Compound, System, Functional, Remark, Binding energy offset of the zinc 2p3/2 photoemission peak from the substrate's own peak [eV]
hydroxylated wz-ZnO(0001) (5.6 μ-OH nm⁻²), "surface Zn atom (bonded to 4 O, and to O of the adsorbate; 1.1 Å below the adsorbate-free surface's top heavy atom; one of 4 alike) beside reacted HCOOH (split into OH (on Zn) and CHO (on O and Zn)), 0.92 nm⁻² coverage", HSE06 ΔSCF on r2SCAN+rVV10 geometries, the slab has an unscreened polarization field; the slab's own field lowers the top's lines by roughly 0.2 eV against the substrate's; other products may be lower, 0.16